Crystal & Case & Theory & Remark & Binding energy of the Cu 2p3/2 photoemission line (zero at the Fermi level, calibrated using one measured line) [eV] & Binding energy offset of the copper 2p3/2 photoemission peak from the substrate's own peak [eV] \\
\hline
bare Cu(111) surface & surface Cu atom (bonded to 9 Cu, and to Cl of the adsorbate; level with the adsorbate-free surface's top heavy atom; one of 6 alike) beside the adsorbed product of the step MoOCl4 → MoOCl3* + Cl*, surface coverage 1.14 nm⁻² & PBEsol ΔSCF on r2SCAN+rVV10 geometries & its lab check passed, but had no case like this; may be in another magnetic state; the product may have lower forms & 932.59 & -0.22 \\